{"formula": "(101) surface of α-cristobalite SiO2 with 4.9 Q³ silanols/nm²", "case": "band of the symmetric C-H stretch of CH3 bonded to N (6 modes per cell) at the reacting site after the step O-H* + Mo(NMe2)4 → O-Mo(NMe2)3* + HNMe2, 1.6 nm² cell", "xc": "r2SCAN+rVV10", "remark": "such values missed their lab check in r2SCAN+rVV10; the product may have lower forms", "intensity-weighted harmonic frequency ΣI_iω_i/ΣI_i [1/cm]": 2958, "Morse-estimated fundamental ν_01 [1/cm]": 2822, "harmonic wavenumber after deuteration (H → D) [1/cm]": 2124}
{"formula": "monoclinic HfO2", "sg": "P2_1/c", "case": "substitutional Si on the Hf site paired with substitutional Zr on the Hf site, charge +1, spin 1/2, about C1 symmetry, nucleus: O with 1 Si at 1.78 Å, 1 Hf at 2.39 Å and 1 Zr at 2.52 Å, 2.18 Å from the atom with the most spin", "xc": "HSE06", "¹⁷O HFC principal value A_ii (lowest in magnitude) [MHz]": 11.7, "principal component of A(¹⁷O) with the second-largest magnitude [MHz]": 12.0, "¹⁷O principal hyperfine coupling constant (largest in magnitude) [MHz]": -209, "core-polarization contribution to the ¹⁷O isotropic hyperfine coupling constant [MHz]": 63.3}
{"formula": "the reaction Ti(C6H6)2* → Ti(cyclo[CCHCHCHCHCH])(C6H6)* + H* on Si-terminated C54-TiSi2(111) precovered with 13.2 H per nm²", "case": "1.82 nm² cell", "xc": "rev-vdW-DF2", "remark": "this method missed its lab check on clean surfaces' barriers; the layer has a lower arrangement that the search missed; the surface itself rearranges; counts from the reactant's rearranged layer; the search may have missed a lower arrangement of the layer; may include a further rebuilding of the surface; it binds differently on the clean surface", "E_TS(covered) − E_TS(clean), both relative to the gas phase [eV]": 0.63}
{"formula": "BN", "sg": "F-43m", "case": "interstitial Pt", "xc": "r2SCAN", "remark": "the spin is unsure; a lower state may be missing; the guest may have taken a host atom's site", "number of unpaired electrons (q = +1)": 1, "number of unpaired electrons (q = 0)": 0.0, "number of unpaired electrons (q = -1)": 1, "local magnetic moment on the Pt atom in charge state +1, within its PAW sphere [μB]": 0.17, "local magnetic moment on the Pt atom in charge state -1, within its PAW sphere [μB]": 0.47}
{"formula": "clean (10-10) facet of GaN", "case": "ordered monolayer of the phosphonic acid C7H9O3P (R-PO(OH)2 → RPO3H* + H*, R = benzyl, H* on a surface anion), 3.04 molecules per nm², 1 per cell", "xc": "rev-vdW-DF2", "remark": "protons moved, so the layer isn't quite the equation's product", "number of adsorbate–surface bonds averaged over the molecules [per molecule]": 2, "mean bond length between adsorbate O and surface Ga [Å]": 1.85}
{"formula": "reaction Zn(C2H5)2* → Zn(C2H5)* + C2H5* on Ru(0001) precovered with 3.1 Me-amd per nm²", "case": "1.59 nm² cell, Me-amd: N,N'-dimethylacetamidinate", "xc": "optB88-vdW//rev-vdW-DF2", "remark": "the same calculation in rev-vdW-DF2 missed its lab check on clean surfaces' barriers; any barrier to entering the layer is left out", "transition-state energy relative to the gas-phase reactant [eV]": -0.73}
{"formula": "hydroxylated (0001) surface of α-Al2O3 at a bridging OH coverage of 15.3 nm⁻²", "case": "band of the bend of OH bonded to two Al (mixed with the Al-O stretch of OH bonded to two Al; the 3rd highest in wavenumber of 4 such; 2 modes per cell) at the reacting site after the step O-H* + Hf(MeCp)2Me(OMe) → O-Hf(MeCp)2(OMe)* + CH4, 1.4 nm² cell", "xc": "r2SCAN+rVV10", "remark": "such values missed their lab check in r2SCAN+rVV10; the product may have lower forms; less sure, as it couples to atoms that were held", "minimum harmonic wavenumber among the band's modes [1/cm]": 678, "ν̃_harm of the band's highest-wavenumber component [1/cm]": 690}
{"formula": "m-ZrO2", "case": "substitutional Al on the Zr site paired with substitutional N on the O site, charge +3, spin 1/2, on the O site with 3 Zr at a mean 2.09 Å, about C1 symmetry", "xc": "PBEsol on HSE06 geometries", "N↑ − N↓ summed over all Al atoms [electrons]": 0.01, "N↑ − N↓ summed over all N atoms [electrons]": 0.50, "N↑ − N↓ summed over all O atoms [electrons]": 0.43, "N↑ − N↓ summed over all Zr atoms [electrons]": 0.06}
{"formula": "Al4Sb3As", "sg": "P-43m", "case": "substitutional I on the As site, an ordered alloy, in the growth that favours it most, with chemical potentials relative to the elements of -1.06 eV for I and -1.22 eV for As", "xc": "r2SCAN+rVV10 with HSE06 band edges", "remark": "not converged with the cell's size; not checked against measurements", "ΔE_f(q = +2) with the Fermi energy at the VBM [eV]": 0.16, "ΔE_f(q = +1) with the Fermi energy at the VBM [eV]": 1.32, "ΔE_f(q = 0) with the Fermi energy at the VBM [eV]": 2.64, "energy of defect formation with the Fermi level at the gap centre [eV]": 1.58}
{"formula": "InAl3As4", "sg": "P-43m", "case": "substitutional Zr on the In site, an ordered alloy", "xc": "HSE06", "remark": "less sure for a partly filled d or f shell; this method missed its lab check", "trap level E_t − E_v (+1/0) [eV]": 1.39, "trap depth E_c − E_t (+1/0) [eV]": 0.76}